Simulation summary

Task: estimate the r2SCAN ΔSCF on r2SCAN+rVV10 geometries result for a Cl atom (bonded to Al, and to Hf of the surface) of intact adsorbed AlCl3 on monoclinic HfO2 (-111) surface after fluorination (18.3 × 10¹⁴ F atoms/cm²) (adsorbate coverage of 0.76 per nm²) (remark: not checked against measurements; the surface is metastable, as it has a lower form; a bond of the surface opens).
Answer: Cl 2p3/2 BE shift (reference: Cl attached to Al in AlCl3 vapor) 0.19 eV, Cl 2p3/2 BE shift, initial-state part (reference: Cl bonded to Al in gas-phase AlCl3) 1.52 eV and final-state relaxation contribution to the Cl 2p3/2 chemical shift from chlorine bonded to aluminum in the free AlCl3 molecule -1.33 eV

Q: What does PBEsol ΔSCF on r2SCAN+rVV10 geometries give for a Cl atom (bonded to Mo; one of 2 alike) of intact adsorbed MoOCl4 on Ir(111) surface with a 1/4 ML (2×2) oxygen overlayer in fcc hollow sites (adsorbate coverage of 0.98 per nm²) (remark: not checked against measurements; at best metastable, as a reacted form is lower)?
A: The BE(Cl 2p3/2) + Φ(adsorbate-free surface) − BE(Cl 2p3/2, Cl bonded to Mo in MoOCl4 gas) is -2.61 eV.

Task: estimate the r2SCAN ΔSCF on r2SCAN+rVV10 geometries result for a Cl atom (bonded to 4 Cu of the surface; one of 2 alike) of reacted Cl2 (split into 2 × Cl (on Cu)) on bare Cu(100) (coverage 0.99 per nm²) (remark: not checked against measurements; other products may be lower).
Answer: Cl 2p3/2 XPS BE shift (ref. Cl bonded to Cl in Cl2 gas, adsorbate-free surface WF added) -4.63 eV, ΔBE_initial(Cl 2p3/2) vs Cl bonded to Cl in gas-phase Cl2 (adsorbate-free surface WF added) -0.89 eV and final-state part of ΔBE(Cl 2p3/2) vs. Cl bonded to Cl in Cl2(g) (work function Φ of the adsorbate-free surface added) -3.74 eV